{"compound": "Nb7Ir6(10-11) surface", "space_group": "R-3m, No. 166", "system": "4.5-Å-thick slab", "method": "LDA", "E_vac − E_F [eV]": 4.15}
{"compound": "CaRuGa2", "space_group": "Pnma", "system": "(100) surface, 7.3 Å film", "method": "GGA-PBEsol", "electronic DOS in a window of about ±0.2 eV centered on the Fermi energy [states/eV per atom]": 0.515}
{"compound": "CuP2BiSe6", "space_group": "R-3, No. 148", "system": "ultrathin sheet, 1L nanosheet", "method": "r2SCAN+rVV10", "remark": "doubtful", "electron affinity [eV]": 4.19}
{"compound": "La5GaTe8", "space_group": "I-4, No. 82", "system": "neutral lanthanum vacancy (site 1 of 2), supercell of 28 atoms", "method": "GGA-PBEsol", "mean radial shift ⟨Δr⟩ of the defect's first neighbours (negative if inward) [Å]": -0.030, "displacement d_max of the most displaced host atom [Å]": 0.452}